Simulation summary

At the HISS level, a substitutional B impurity at the Ge site in spinel GeMg2O4 (on 1 of 8 sublattice sites) (remark: doubtful: the run may have ended in a false, metastable or unconverged electronic or spin state) shows a computed largest Eg near the Fermi energy of 5.585 eV and a computed HOMO-LUMO gap of 0.000 eV. Measurements on GeMg2O4 (spinel, Fd-3m) find an optical gap of 5.1 eV (film, spectroscopic ellipsometry). According to WC, the (010) surface of In2Mg in #8 (6.7 Å thick) has a computed band gap of 0.0 eV. According to GGA-PBEsol, Ga3Hf2Tl6Zr in #69 has a DOS near EF (about ±0.4 eV) of 0.389 states/eV per atom, a modulus of rigidity (Hill average) of 40.28 GPa, a Young's modulus (Voigt–Reuss–Hill average) of 104.3 GPa, a highest Γ-point phonon frequency of the simulation cell of 171.5 cm^-1, a mixing energy relative to ZrTl2Ga and HfTl2Ga in the I4/mmm structure of -0.604 meV per atom and a ν (Hill average) of 0.294. At the HSE level, Ir5V3 in #38 shows a mean atomic volume of 14 Å³/atom. According to r2SCAN+rVV10, the (110) surface of FeHfMgSc in #99 (6.5 Å thick) (remark: doubtful) has a DOS near EF (about ±0.2 eV) of 0.853 states/eV per atom. According to HSE, the (10-11) surface of V7W6 in #166 (4.2 Å thick) has a DOS near EF (about ±0.2 eV) of 0.844 states/eV per atom. At the GAM level, a substitutional Ga impurity at the C site (site 1 of 3) in B4C in #8 (on 1 of 12 sublattice sites) (remark: doubtful: it includes the strain energy of another functional's geometry) shows a substitution energy E_sub of 4.1 eV. At the r2SCAN-L level, a neutral Pt interstitial in Pt2RhZn4 in #139 (28-atom host supercell) shows a DOS near EF (about ±0.4 eV) of 0.271 states/eV per atom.